DFT results

When Sc5As4Se (Immm, #71) is calculated with r²SCAN+rVV10, the total magnetic moment per atom is 0.00 Bohr magnetons per atom.

We ran r²SCAN+U on Ca3CuFe12Ti16O48 (Cm) (remark: the magnetic order is undecided) and found that its total magnetic moment per atom is 0.49 Bohr magnetons per atom.

We ran r²SCAN+rVV10 on Ba4GeP4 (P-43n) and found that its total magnetic moment per atom is 0.00 Bohr magnetons per atom.

We ran r²SCAN+rVV10 on Nd4TeSe5 (I-4) (remark: 4f moments left out) and found that its total magnetic moment per atom is 0.00 Bohr magnetons per atom.

We ran rev-vdW-DF2 on WTeSe (C2/m) and found that its total magnetic moment per atom is 0.00 Bohr magnetons per atom.

When Sc3Ag2Zn2 (C2/m, #12) is calculated with r2SCAN meta-GGA, the total magnetic moment per atom is 0.00 Bohr magnetons per atom.

When CaSb6O4(PO4)4 (P-1, #2) is calculated with r2SCAN meta-GGA, the total magnetic moment per atom is 0.00 Bohr magnetons per atom.

We ran r²SCAN+rVV10 on Cd4(BH4)Br7 (P3m1, #156) and found that its total magnetic moment per atom is 0.00 Bohr magnetons per atom.

When La3Pt3Bi4 (I-43d, #220) is calculated with r²SCAN+rVV10, the total magnetic moment per atom is 0.00 Bohr magnetons per atom.

When Hf2Al3C4 (P63/mmc, #194) is calculated with r2SCAN meta-GGA, the total magnetic moment per atom is 0.00 Bohr magnetons per atom.

We ran r2SCAN meta-GGA on Ta11TcGe24 (Pmmm, #47) and found that its total magnetic moment per atom is 0.00 Bohr magnetons per atom.

We ran r2SCAN meta-GGA on Y2CoAl (P63/mmc, #194) (remark: the magnetic order is undecided) and found that its total magnetic moment per atom is 0.00 Bohr magnetons per atom.